DFT results

ordered InGa0.5Al0.5O3 (No. 1), v_O⁰ center (next to 2 Al and 1 In), pure-element reservoirs, 30-atom supercell
functional: MACE-MPA-0 (machine-learned potential)
E_form: 3.89 eV

WPt4Cu3 (No. 139)
functional: BEEF-vdW
remark: doubtful: it includes the strain energy of another functional's geometry
ΔHf: -0.14 eV atom⁻¹